DFT results

DFT (LDA) predicts that NbMoCN (R3m) (-1% biaxial strain in the (0001) plane) has a density of states within about 0.2 eV of the Fermi level of 0.372 states/eV per atom and a mean Fermi velocity of 5.408 10⁵ m/s.
DFT-PBE gives HfW2N3 (No. 164) a volume of 11 Å³ per atom.
DFT-r2SCAN predicts that KScHf2O6 (P4/mmm) (remark: doubtful: it includes the strain energy of another functional's geometry) has a formation energy of -3.3 eV per atom.
PET-MAD-S 1.6+D3(BJ) (machine-learned potential) predicts that Ga3P2Sb (I-4m2) (-1.5% biaxial strain in the (110) plane) has a volume of 22 Å³ per atom.
RPBE gives Pd2RuNiGe2 (No. 187) (under 5 GPa) a calculated band gap of 0.0 eV.
DFT-PBE gives a freestanding sheet of SnSe2 (ε_biax = +2.4% in plane) an electron affinity of 5.4 eV.
PET-OMat-S (machine-learned potential) gives CoCaCr4O8 (No. 216) (remark: not the ground state) a shear modulus (Hill average) of 54.94 GPa, a Young's modulus (Hill average) of 147.5 GPa, an elastic constant C11 of 205.8 GPa, an elastic constant C12 of 130.7 GPa, an elastic constant C44 of 70.90 GPa and a Poisson's ratio (Hill average) of 0.342.
rSCAN gives Cd2HgF6 (No. 164) a hole mass (harmonic mean over directions) of 2.904 m_e.
PBE+U predicts that Eu5Au2In4 (No. 55) has a volume of 30 Å³ per atom.
optB86b-vdW+U gives ZnCr2O4 (Fd-3m) (+2.4% biaxial strain in the (001) plane) (remark: not the ground state; doubtful: it includes the strain energy of another functional's geometry) an energy relative to the unstrained cell of 2.739 meV/atom.
DFT-PBEsol gives HfNbTi2Si4 (No. 47) (under 10 GPa) a volume of 14 Å³ per atom.
PBE+D3(BJ) gives SnPtS4 (No. 12) (under biaxial strain of +3% in the (001) plane, other dimensions fixed) (remark: doubtful) a mean electronic relative permittivity of 10.31 and a long-wavelength refractive index (mean over directions) of 3.211.